First-principles data

vdW-DF-C09 run on InNi2Pt3 (P4/mmm), cell parameters taken from Pt3Ni2Au finished: magnetic moment = 0.26 μB/atom
PBEsol run on Ge2STe (Cm), (001) plane strained biaxially by -0.5% finished: energy relative to the unstrained cell = 0.284 meV/atom, mean in-plane stress, positive in tension = -0.399 GPa
r2SCANh run on Be3Mg3Se4Te2 (P3m1), cell parameters taken from Cd3Be3Se4Te2 finished: theoretical band gap = 2.30 eV
PBEsol run on CdAu2GeSe2S2 (P1) finished: volume = 23.7 Å³/atom